Compound & Case & Functional & Remark & Result \\
\hline
cyclo[CH(O)CH2CHCHCHCH](ads) + O(ads) → cyclo[CH(O)CHCHCHCHCH](ads) + OH(ads) on Rh(111) & - & harmonic transition-state theory on r2SCAN+rVV10//rev-vdW-DF2 & the same calculation in rev-vdW-DF2 missed its lab check on barriers; a lower path, on which other bonds change too, may exist; the slab's lower magnetic state isn't used & base-10 logarithm of the per-site forward rate constant in s⁻¹ at 200 °C and unit coverages 0.2; base-10 logarithm of the per-site forward rate constant in s⁻¹ at 300 °C and unit coverages 2.5; base-10 logarithm of the per-site forward rate constant in s⁻¹ at 400 °C and unit coverages 4.1; log10 of the site-normalized backward rate constant in s⁻¹ at unit coverages, 300 °C -1.1 \\
elementary reaction Ta(NH2)Br2* + H* → Ta(NH2)Br* + HBr* on ε-TaN(10-11) with N termination & - & harmonic transition-state theory on RPBE//rev-vdW-DF2 & no saddle, and the path may rise further & base-10 logarithm of the per-site forward rate constant in s⁻¹ at 200 °C and unit coverages -18.7; base-10 logarithm of the per-site forward rate constant in s⁻¹ at 300 °C and unit coverages -13.0; base-10 logarithm of the per-site forward rate constant in s⁻¹ at 400 °C and unit coverages -9.0; log10 of the site-normalized backward rate constant in s⁻¹ at unit coverages, 300 °C 3.4 \\
the reaction C2H4* → 2 CH2* on Ru/Si-terminated CsCl-type RuSi(110) & - & harmonic transition-state theory on RPBE//rev-vdW-DF2 & - & log10(kf/s⁻¹) at 200 °C -8.7; log10(kf/s⁻¹) at 300 °C -5.0; log10(kf/s⁻¹) at 400 °C -2.4; log10 of the site-normalized backward rate constant in s⁻¹ at unit coverages, 300 °C 7.7; log10 of the reactive sticking coefficient at 300 °C -19.4 \\
the reaction Mo(cyclo[CCHCHCHCHCH])(CO)3* → Mo(CO)3* + cyclo[CCHCHCHCHCH]* on Mo(110) & - & harmonic transition-state theory on rev-vdW-DF2 & this method missed its lab check on barriers & log10(kf/s⁻¹) at 200 °C 7.5; log10(kf/s⁻¹) at 300 °C 8.3; log10(kf/s⁻¹) at 400 °C 8.8; log10 of the site-normalized backward rate constant in s⁻¹ at unit coverages, 300 °C 5.3 \\
scission of surface-bound COH into surface-bound OH and a carbon adatom on the Si termination of CoSi2(111) & - & harmonic transition-state theory on RPBE//rev-vdW-DF2 & - & log10(kf/s⁻¹) at 200 °C 1.7; log10(kf/s⁻¹) at 300 °C 3.6; log10(kf/s⁻¹) at 400 °C 5.0 \\
reaction SiHBr2* → SiBr2* + H* on Si-terminated ZrSi2(021) (axes c < a < b) & - & harmonic transition-state theory on rev-vdW-DF2 & this method missed its lab check on barriers & log10(kf/s⁻¹) at 200 °C 10.4; log10(kf/s⁻¹) at 300 °C 10.9; log10(kf/s⁻¹) at 400 °C 11.3; log10 of the site-normalized backward rate constant in s⁻¹ at unit coverages, 300 °C 6.9 \\
CCHCCO* → CCHC* + CO* on Ru(10-15) & - & harmonic transition-state theory on rev-vdW-DF2 & this method missed its lab check on barriers & log10(kf/s⁻¹) at 200 °C 9.4; log10(kf/s⁻¹) at 300 °C 10.2; log10(kf/s⁻¹) at 400 °C 10.7; log10 of the site-normalized backward rate constant in s⁻¹ at unit coverages, 300 °C 3.6 \\
reaction AlH(dmap)* → AlH* + dmap* on Cu(111) & dmap: 1-dimethylamino-2-propoxide & harmonic transition-state theory on r2SCAN+rVV10//rev-vdW-DF2 & the same calculation in rev-vdW-DF2 missed its lab check on barriers; the saddle has no imaginary mode on a rigid slab; DFT didn't follow the whole path & log10(kf/s⁻¹) at 200 °C -4.7; log10(kf/s⁻¹) at 300 °C -1.7; log10(kf/s⁻¹) at 400 °C 0.5; log10 of the site-normalized backward rate constant in s⁻¹ at unit coverages, 300 °C 9.0 \\
reaction MoH* + H* → Mo* + H2* on Si-terminated hexagonal MoSi2(10-11) & - & harmonic transition-state theory on rev-vdW-DF2 & this method missed its lab check on barriers; probably too high; only an estimate, as no saddle converged & base-10 logarithm of the per-site forward rate constant in s⁻¹ at 200 °C and unit coverages 7.6; base-10 logarithm of the per-site forward rate constant in s⁻¹ at 300 °C and unit coverages 9.2; base-10 logarithm of the per-site forward rate constant in s⁻¹ at 400 °C and unit coverages 10.3; log10 of the site-normalized backward rate constant in s⁻¹ at unit coverages, 300 °C 10.9 \\
*Hf(CH2) → *Hf + *CH2 on HfN(100), Hf/N-terminated & - & harmonic transition-state theory on RPBE//rev-vdW-DF2 & the program warned about an electronic state & log10(kf/s⁻¹) at 200 °C -8.1; log10(kf/s⁻¹) at 300 °C -4.5; log10(kf/s⁻¹) at 400 °C -1.9; log10 of the site-normalized backward rate constant in s⁻¹ at unit coverages, 300 °C 9.3 \\
loss of the cyclic C(CHCH3)CHCHCHCH ligand from adsorbed Ir(cyclo-C(CHCH3)CHCHCHCH) to the Ir(211) surface, leaving Ir* & - & harmonic transition-state theory on RPBE//rev-vdW-DF2 & the saddle has no imaginary mode on a rigid slab & log10(kf/s⁻¹) at 200 °C 0.1; log10(kf/s⁻¹) at 300 °C 2.3; log10(kf/s⁻¹) at 400 °C 3.9; log10 of the site-normalized backward rate constant in s⁻¹ at unit coverages, 300 °C 6.5 \\
reaction TaCp(CO)2* → Ta(CO)2* + (Cp)* on Si-terminated TaSi2(10-12) & - & harmonic transition-state theory on optB88-vdW//rev-vdW-DF2 & the same calculation in rev-vdW-DF2 missed its lab check on barriers; the surface itself rearranges; DFT didn't follow the whole path & log10(kf/s⁻¹) at 200 °C -11.8; log10(kf/s⁻¹) at 300 °C -7.6; log10(kf/s⁻¹) at 400 °C -4.6; log10 of the site-normalized backward rate constant in s⁻¹ at unit coverages, 300 °C 1.3 \\
H elimination from cyclo[C(CH3)(SiH2)CHCHCHCH]* to give cyclo[C(CH3)(SiH)CHCHCHCH]* + H* on the Si-terminated (011) face of PtSi (b < a < c) & - & harmonic transition-state theory on optB88-vdW//rev-vdW-DF2 & the same calculation in rev-vdW-DF2 missed its lab check on barriers; the saddle has no imaginary mode on a rigid slab & log10(kf/s⁻¹) at 200 °C 4.9; log10(kf/s⁻¹) at 300 °C 6.2; log10(kf/s⁻¹) at 400 °C 7.2; log10 of the site-normalized backward rate constant in s⁻¹ at unit coverages, 300 °C 5.4 \\
the reaction NbCp(CO)2* → NbCp(CO)* + CO* on Si-terminated NbSi2(10-12) & - & harmonic transition-state theory on RPBE//rev-vdW-DF2 & the surface itself rearranges & log10(kf/s⁻¹) at 200 °C 7.4; log10(kf/s⁻¹) at 300 °C 8.3; log10(kf/s⁻¹) at 400 °C 9.0; log10 of the site-normalized backward rate constant in s⁻¹ at unit coverages, 300 °C 3.4 \\
*SiHBr3 → *SiBr3 + *H on C54-TiSi2(111) (Si-terminated) & - & harmonic transition-state theory on optB88-vdW//rev-vdW-DF2 & the same calculation in rev-vdW-DF2 missed its lab check on barriers; no saddle, as the path falls straight to the products & log10(kf/s⁻¹) at 200 °C 12.5; log10(kf/s⁻¹) at 300 °C 12.5; log10(kf/s⁻¹) at 400 °C 12.5; log10 of the site-normalized backward rate constant in s⁻¹ at unit coverages, 300 °C 5.6; log10 of the reactive sticking coefficient at 300 °C -0.2 \\
reaction cyclo[CH2CHCHCHCHCH]* → C6H6* + H* on Si-terminated Mo3Si(110) & - & harmonic transition-state theory on RPBE//rev-vdW-DF2 & - & log10(kf/s⁻¹) at 200 °C 7.1; log10(kf/s⁻¹) at 300 °C 8.4; log10(kf/s⁻¹) at 400 °C 9.4; log10 of the site-normalized backward rate constant in s⁻¹ at unit coverages, 300 °C 4.4 \\
the reaction CH2CHCH* → C2H2* + CH2* on Si-terminated MnP-type RhSi(011) (axes b < a < c) & - & harmonic transition-state theory on r2SCAN+rVV10//rev-vdW-DF2 & the same calculation in rev-vdW-DF2 missed its lab check on barriers & log10(kf/s⁻¹) at 200 °C -5.0; log10(kf/s⁻¹) at 300 °C -1.9; log10(kf/s⁻¹) at 400 °C 0.3; log10 of the site-normalized backward rate constant in s⁻¹ at unit coverages, 300 °C 3.4 \\
*CH3N(C)CH2 → *CH3N(C)CH + *H over Ni(111) & - & harmonic transition-state theory on rev-vdW-DF2 & this method missed its lab check on barriers & log10(kf/s⁻¹) at 200 °C 7.4; log10(kf/s⁻¹) at 300 °C 8.5; log10(kf/s⁻¹) at 400 °C 9.3; log10 of the site-normalized backward rate constant in s⁻¹ at unit coverages, 300 °C 7.8 \\
the reaction CHC* → CH* + C* on Si-terminated NiSi2(111) & - & harmonic transition-state theory on RPBE//rev-vdW-DF2 & the surface itself rearranges & log10(kf/s⁻¹) at 200 °C -12.4; log10(kf/s⁻¹) at 300 °C -8.0; log10(kf/s⁻¹) at 400 °C -4.9; log10 of the site-normalized backward rate constant in s⁻¹ at unit coverages, 300 °C 2.8 \\
reaction Ta(Cp)* → Ta(cyclo[CCHCHCHCH])* + H* on Al-terminated Al3Ta(110) & - & harmonic transition-state theory on optB88-vdW//rev-vdW-DF2 & the same calculation in rev-vdW-DF2 missed its lab check on barriers & log10(kf/s⁻¹) at 200 °C -4.7; log10(kf/s⁻¹) at 300 °C -1.7; log10(kf/s⁻¹) at 400 °C 0.4; log10 of the site-normalized backward rate constant in s⁻¹ at unit coverages, 300 °C 4.5 \\
the reaction TiCpCl3* → Ti(cyclo[CCHCHCHCH])Cl3* + H* on Al-terminated Al3Ti(110) & - & harmonic transition-state theory on optB88-vdW//rev-vdW-DF2 & the same calculation in rev-vdW-DF2 missed its lab check on barriers & log10(kf/s⁻¹) at 200 °C 2.2; log10(kf/s⁻¹) at 300 °C 4.0; log10(kf/s⁻¹) at 400 °C 5.3; log10 of the site-normalized backward rate constant in s⁻¹ at unit coverages, 300 °C 0.8; log10 of the reactive sticking coefficient at 300 °C -3.9 \\
the reaction Al(C2H5)3* → Al(C2H5)2* + C2H5* on Al-terminated θ-CuAl2(001) precovered with 15.7 Al per nm² & 1.46 nm² cell & harmonic transition-state theory on optB88-vdW//rev-vdW-DF2 & the same calculation in rev-vdW-DF2 missed its lab check on clean surfaces' barriers; the surface itself rearranges; no saddle, as the path falls straight to the products; may be too fast, as any rise to the separated fragments isn't counted & log10(kf/s⁻¹) at 200 °C 11.7; log10(kf/s⁻¹) at 300 °C 11.9; log10(kf/s⁻¹) at 400 °C 12.0; log10 of the reactive sticking coefficient at 300 °C 0.0 \\
AlH(CH3)2F* + TiF3* -> Al(CH3)2F* + TiHF3* on γ-TiAl(110) with Al termination & - & harmonic transition-state theory on rev-vdW-DF2 & this method missed its lab check on barriers; a lower minimum lies just before the saddle & base-10 logarithm of the per-site forward rate constant in s⁻¹ at 200 °C and unit coverages 13.0; base-10 logarithm of the per-site forward rate constant in s⁻¹ at 300 °C and unit coverages 13.1; base-10 logarithm of the per-site forward rate constant in s⁻¹ at 400 °C and unit coverages 13.1 \\
*CF3 → *CF2 + *F over W(110) & - & harmonic transition-state theory on optB88-vdW//rev-vdW-DF2 & the same calculation in rev-vdW-DF2 missed its lab check on barriers; further bonds break past the saddle & log10(kf/s⁻¹) at 200 °C 12.5; log10(kf/s⁻¹) at 300 °C 12.6; log10(kf/s⁻¹) at 400 °C 12.6; log10 of the site-normalized backward rate constant in s⁻¹ at unit coverages, 300 °C 2.9 \\